formula, system, functional, shortest nonbonded Cl···H distance between adsorbate Cl and surface H [Å], maximum change in Ta–Cl bond length upon adsorption [Å]
"TaCl5 adsorbed on H-terminated 4H-SiC(0001), with one H on each top Si atom", molecularly adsorbed at 1.02 per nm², r2SCAN+rVV10, 2.98, 0.002